Calculated properties

LuO8Ta2Y (C2, #5), (001)-plane biaxial strain: -1.2% by r²SCAN -> distance from yttrium to the furthest atom in its first coordination sphere 2.427 Å, ε⊥ (normal to the (001) plane) 1.047 %
Ag6SnZn (Pmm2, #25), (100)-plane biaxial strain: -1.2% by GGA-PBEsol -> distance from silver to the furthest atom in its first coordination sphere 2.965 Å, ε⊥ (normal to the (100) plane) 1.055 %
AuCoSi4 (R-3m, #166), (10-10)-plane biaxial strain: +1.6% by r²SCAN -> electronic density of states near the Fermi level (within about 0.2 eV) 0.352 states/eV per atom
YAl2 (Fd-3m), at 2 GPa by r²SCAN -> lattice parameter a 7.792 Å, density 4.012 g/cc, average nearest-neighbour interatomic distance 2.913 Å, minimum distance from Y to its nearest neighbors 3.230 Å, distance from yttrium to the furthest atom in its first coordination sphere 3.374 Å, volume change -2.212 %; vs experiment: YAl2 (Fd-3m) at ambient pressure: density 3.933 g/cm³ (X-ray density); YAl2 (MgCu2 type (C15), Fd-3m) at ambient pressure: a = 7.86 Å